Computed values

We ran r2SCAN+rVV10 on the reaction O-H* + MoO2Cl2 → O-MoO2Cl* + HCl at a full inhibitor layer of bis(dimethylamino)dimethylsilane (bound by SiMe2(NMe2)2 + H* → SiC4H12N* + C2H7N; 0.7 per nm²) on methylated amorphous SiO2 (a model of SiOCH), with 2.8 Si-CH3 and 1.4 OH per nm² (1.45 nm² cell) (remark: one patch of a glass that a learned potential made; the slab may have a lower form) and found that its q_Bader of the reacting O atom at the transition state is -1.43 e, its q_Bader of the reacting H atom at the transition state is 0.50 e, its q_Bader of the reacting Mo atom at the transition state is 2.55 e and its q_Bader of the reacting Cl atom at the transition state is -0.52 e.